r2SCAN gives an H atom (neighbours In at 1.73 Å (which has 4 O); nearest O at 2.69 and 2.83 Å) at an O vacancy holding two H (charge 0; as two H on metals; the missing O was bonded to 3 In and 1 Ga; nearest metals Ga at 1.8 Å, In at 2.3 Å, In at 2.4 Å, In at 2.5 Å and In at 3.6 Å) in non-crystalline In–Ga–Zn oxide with [In]:[Ga]:[Zn] = 10:1:1 (remark: such values missed their lab check, which had only other elements; a learned potential made the glass; includes a lasting rearrangement of the glass) a ²H C_Q of 0.059 MHz and a η_Q of 0.02. r2SCAN predicts that the point defect Sb_Te in ZnTe (zinc telluride) [F-43m] (charge -1) has an off-center displacement of Sb of 0.00 Å. HISS gives interstitial H near the interface of HfO2 on Ga-terminated GaAs(001) (0.7 Å into the amorphous HfO2 from interface 2, the lower cation-terminated (001) face of GaAs against HfO2, bonded to 1 O at charge +1, bonded to 1 O at charge -1) (remark: one site in one model; the H stays a proton, with its electrons on the stack's own atoms; the same calculation in HSE06 missed its lab check) an effective U for charge state 0 of -0.93 eV. LDA gives Mn at the Σ7 (321)[-111] symmetric tilt grain boundary in fcc Cu (substituting for Cu, 1.05 solute atoms per nm²) a Mn dopant magnetic moment of 3.69 μB. r2SCAN on HSE06 geometries predicts that the F_O–Hf_Al center in alpha-aluminium oxide (charge +1, spin 1/2, about C1 symmetry, nucleus: Al with 5 O at 1.77 to 2.03 Å, 2.8 Å from the atom with the most spin) (remark: the sign means little, as η is near 1) has a quadrupole coupling constant C_Q(²⁷Al) of 5.93 MHz. r2SCAN+rVV10 with HSE06 band edges gives the point defect Pt_Mg in MgZnSe2 [P-4m2] (an ordered alloy, in the growth that favours it most, with chemical potentials relative to the elements of -0.2 eV for Pt and -2.38 eV for Mg) (remark: not checked against measurements) a formation energy in the +2 charge state with the Fermi level at the valence band maximum of 1.05 eV, a formation energy in the +1 charge state with the Fermi level at the valence band maximum of 1.12 eV, a formation energy in the 0 charge state with the Fermi level at the valence band maximum of 2.09 eV, a formation energy in the -1 charge state with the Fermi level at the valence band maximum of 4.00 eV, a formation energy in the -2 charge state with the Fermi level at the valence band maximum of 6.63 eV and a defect formation energy at mid-gap of 2.09 eV. DD-r2SCAN predicts that the Se_As–V_As center in cubic gallium(III) arsenide (net spin 0 μB at charge +2 and 1 μB at charge +1) (remark: one charge is never the lowest (negative U); the pair isn't bound at some charges; the carrier changes its orbital on the way; one vibration describes it poorly; such barriers missed their lab check, and real ones can be far lower) has a Marcus barrier height for electron trapping at the defect with charge +2 of 0.03 eV, a classical hole-capture energy barrier from the crossing of the configuration-coordinate curves, initial charge +1 of 0.00 eV and a Marcus barrier for hole capture in charge state +1 of 0.00 eV. r2SCAN ΔSCF on HSE06 geometries gives an O atom (bonded to 2 Si at 1.60 to 1.66 Å with an angle of 136°; 3.4 Å from the defect's centre; 0.6 Å into the Si from the interface) at a Si dangling bond (backed by three Si, a model of the Pb1 centre) with As in place of the Si (charge 0; 0.5 Å into the Si from the interface) in a stack of SiO2 on (001)-oriented Si (remark: atoms' shifts narrowly missed their lab check; one small model of the interface) a XPS binding-energy shift of O 1s from the same atom's defect-free value of 0.07 eV. r2SCAN gives an O atom (bonded to 4 In; 2.80 Å from the defect) at an O vacancy holding one H (charge +1; as H on metal; the missing O was bonded to 3 In; nearest metals In at 1.7 Å, In at 2.0 Å, In at 3.3 Å, Zn at 3.5 Å and In at 3.6 Å) in amorphous indium zinc oxide with an atomic In:Zn ratio of 2:1 (remark: such values missed their lab check; a learned potential made the glass; includes a lasting rearrangement of the glass) a C_Q (e²qQ/h) of ¹⁷O of 2.31 MHz and a η_Q of 0.22. HSE06 on r2SCAN geometries predicts that In on Si's site at the C core of the Frank partial of vacancy type in SiC [P63mc] (4H polytype, Burgers vector 1/4[0001], line along ⟨11-20⟩, fault plane (0001), lowest core structure found, one defect per 12.3 Å of line) (remark: the same calculation in r2SCAN missed its lab check in Si) has a segregation energy to the dislocation for charge state -1, sign chosen so that positive means attraction of 1.76 eV and a segregation energy to the dislocation for charge state 0, sign chosen so that positive means attraction of 2.92 eV. r2SCAN+rVV10 predicts that Ba-doped polar orthorhombic Hf0.5Zr0.5O2 (Pca2₁) with Ba on 6.25% of cation sites and charge-compensating vacancies on 3.12% of O sites (clamped to the polar phase's (111) plane at +2% biaxial strain, in its own lowest orientation, one quasi-random Hf15Zr15Ba2O62 cell) (remark: not checked against measurements; the polar phase is strongly distorted; the best-oriented polar phase is strongly distorted) has an energy above the polar Pca2_1 film of 0.0 meV per formula unit. transition-state theory on r2SCAN+rVV10 predicts that the reaction Si-CH3 + CH3OH → Si-OCH3 + CH4 of one molecule with one Si-CH3 bond in low-k organosilicate glass (SiCOH) with a 1:1 CH3:Si ratio (Si22C22O33H66 supercell) (at one 1.86 Å bond picked as typical, with the attacked Si bonded to 2 O and 2 C, and the leaving C to 3 H and 1 Si at angles of 110°, 111° and 112° to the bond) (remark: not checked against measurements; the glass is a bond-switching model; may be several orders of magnitude too high; no tunnelling or back reaction) has a base-10 logarithm of the unimolecular rate constant in s⁻¹ for reaction of the pre-reactive complex at 25 °C of -23.4 and a lg r at 25 °C (reaction frequency r per bond in s⁻¹, gas uptake equilibrated at 1 bar) of -27.8. r2SCAN predicts that an O atom (bonded to 2 Ga and 1 Zn; 3.65 Å from the defect) at interstitial H (charge +1; as a hydroxyl; nearest metals Ga at 2.4 Å, Zn at 2.5 Å, In at 2.6 Å, In at 2.8 Å and Zn at 3.4 Å) in non-crystalline In–Ga–Zn oxide with [In]:[Ga]:[Zn] = 1:4:1 (remark: such values missed their lab check; a learned potential made the glass) has a C_Q (e²qQ/h) of ¹⁷O of 5.80 MHz and a η_Q of 0.35. r2SCAN+rVV10 predicts that brookite TiO2(001) (Pbca, free-standing slab, 6 cation layers) (indexed on a 9.2 × 5.4 × 5.1 Å cell, with 1 × (3 O replaced by 2 N) on each face per 50 Å² cell) (remark: not checked against measurements; the k-mesh can miss a band edge) has an electron affinity from the bulk CBM, averaged over both surfaces of 4.68 eV. r2SCAN+rVV10 gives the ligand transfer F* + AlCl(CH3)2 → Cl* + AlF(CH3)2, which hands Cl to a top Zr atom (originally bonded to 6 F) on β-ZrF4 (-111) surface (1.80 nm² cell) a zero-point vibrational energy correction to the barrier from the adsorbed state of -0.01 eV, a change in zero-point energy from the separated reactants to the transition state of 0.04 eV, a ΔZPE of adsorption before reaction of 0.05 eV and a zero-point vibrational energy correction to the overall reaction energy, separated reactants to separated products of 0.00 eV. transition-state theory with Eckart tunneling on r2SCAN-D4//ωB97X-D3(BJ) gives the gas-phase silylation MoO2(acac)2 + SiH2Cl2 → MoO2(SiHCl2)(acac) + Hacac (Hacac: acetylacetone (enol), acac: acetylacetonate) (remark: not checked against measurements) a decadic logarithm of the reaction rate constant in cm³ per molecule per second at 100 °C in the high-pressure limit of -41.8, a decadic logarithm of the reaction rate constant in cm³ per molecule per second at 200 °C in the high-pressure limit of -36.2, a decadic logarithm of the reaction rate constant in cm³ per molecule per second at 300 °C in the high-pressure limit of -32.6 and a decadic logarithm of the reaction rate constant in cm³ per molecule per second at 400 °C in the high-pressure limit of -30.0. r2SCAN gives one S atom captured by the Pt monovacancy in PtAl2 (platinum dialuminide) [Fm-3m] (S next to 8 Al) (remark: rough, from a coarse k-mesh) an Ω_rel of 3.6 Å^3. PBE0-D3(BJ)//ωB97X-D3(BJ) (ωB97X-V for some structures) gives the gas-phase ligand exchange Ru(C2H5)Cp(CO)2 + Al(CH3)3 → Ru(C2H5)(CH3)(CO)2 + Al(CH3)2Cp (remark: not checked against measurements; DFT didn't confirm the whole path) a TS enthalpy at 298 K relative to separated reactants (singlet pathway, step 1 of 2) of 104.4 kJ mol⁻¹. DLPNO-CCSD(T)/CBS//B3LYP-D4 plus ωB97M-V/SMD solvation with no outer waters gives the formation of [Pt(NH2OH)2(H2O)2]²⁺ from [Pt(NH2OH)(H2O)3]²⁺ and NH2OH in aqueous solution with release of H2O (ligand, in any protonation state: hydroxylamine) (remark: the same calculation in ωB97M-V/SMD missed its lab check; the method's mean absolute error on like measurements is 9.5 log units) a binding constant expressed as log10 K at 25 °C of 13.3. HISS gives the point defect H_i in wurtzite beryllia [P63mc] (net spin 0 μB at charge +1 and 1 μB at charge 0, in a metastable form at charge +1) (remark: one charge is never the lowest (negative U); this method missed its lab check) an E(+/0) - E_VBM of 6.52 eV and an E_CBM - E(+/0) of 4.32 eV. LAK on r2SCAN geometries gives an O atom (bonded to 2 In and 2 Zn; 3.46 Å from the defect) at an O vacancy (charge +2; the missing O was bonded to 1 In, 1 Ga and 1 Zn; nearest metals Ga at 1.8 Å, Zn at 2.1 Å, In at 2.4 Å, Zn at 3.3 Å and In at 3.4 Å) in non-crystalline In–Ga–Zn oxide with [In]:[Ga]:[Zn] = 5:1:3 (remark: such values missed their lab check; a learned potential made the glass) a C_Q (e²qQ/h) of ¹⁷O of 1.35 MHz. optB88-vdW//rev-vdW-DF2 predicts that the surface reaction Mo(PF3)5_ads → Mo(PF3)4_ads + PF3_ads on Mo5Si3(110), Si termination (remark: the same calculation in rev-vdW-DF2 missed its lab check) has an E_a from the adsorbed reactant of 0.52 eV. r2SCAN predicts that ordered Zn-for-Ge substitution (1 per 16 Ge sites) in Ge (germanium) [Fd-3m] (neutral Ge15Zn cell of symmetry F-43m, in shear on (111) along [11-2], other stresses relaxed) (remark: on a k-mesh that may miss the band edges) has a theoretical E_g at a shear strain of 17.5% (highest filled to lowest empty state, 0 if the solute contributes carriers) of 0.00 eV, a theoretical E_g at a shear strain of 21% (highest filled to lowest empty state, 0 if the solute contributes carriers) of 0.00 eV, a theoretical E_g at a shear strain of 24.5% (highest filled to lowest empty state, 0 if the solute contributes carriers) of 0.00 eV, a theoretical E_g at a shear strain of 28% (highest filled to lowest empty state, 0 if the solute contributes carriers) of 0.00 eV, a theoretical E_g at a shear strain of 31.5% (highest filled to lowest empty state, 0 if the solute contributes carriers) of 0.00 eV and a theoretical E_g at a shear strain of 35% (highest filled to lowest empty state, 0 if the solute contributes carriers) of 0.00 eV. r2SCAN predicts that Si substituting for Al at the coincidence interface of Al3Sc(111) with Si-terminated 3C-SiC(111) (one solute atom per 1.16 nm², matched at 4:13 surface cells, rotated by 13.9°, SiC strained by 4.1% and 4.1%) (remark: not checked against measurements; an idealized interface, with no sites tried inside the SiC; the conductor would break within itself first) has a free-surface segregation energy (substitutional, bulk Al3Sc reference, solute on the Al3Sc fracture face, negative = binding) of -0.56 eV.